the SnSe<sub>2</sub>/In<sub>2</sub>S<sub>3</sub> heterobilayer with polar α-In<sub>2</sub>Se<sub>3</sub>-type In<sub>2</sub>S<sub>3</sub> (1×1 on 1×1 unit cells, polar layer strained to match, value with its dipole toward SnSe<sub>2</sub> minus value with it pointing away) was studied in r²SCAN+rVV10 (remark: not checked against measurements), where its ΔE/A equals 0.61 meV/Å^2, its change in the electrostatic potential step ΔV (vacuum above minus vacuum below) equals 3.244 V, its ΔVBO (SnSe<sub>2</sub> VBM − polar-layer VBM) equals -1.609 eV and its Δ[⟨φ⟩(SnSe<sub>2</sub> atoms) − ⟨φ⟩(polar-layer atoms)] equals 1.590 V.
Substitutional lanthanum on the zirconium site (La<sub>Zr</sub>) in m-zirconia (charge +1, spin 1, about C1 symmetry, nucleus: O with 1 O at 2.11 Å and 4 Zr at 2.22 to 2.45 Å, 2.11 Å from the atom with the most spin) was studied in DFT-HSE06 (remark: a lower, rearranged state exists), where its oxygen-17 hyperfine interaction tensor eigenvalue closest to zero equals -0.12 MHz, its intermediate-magnitude principal value of the ¹⁷O hyperfine tensor equals 0.29 MHz, its principal component of A(¹⁷O) with the largest absolute value equals -109 MHz and its core spin-polarisation contribution to A<sub>iso</sub>(¹⁷O) equals 31.3 MHz.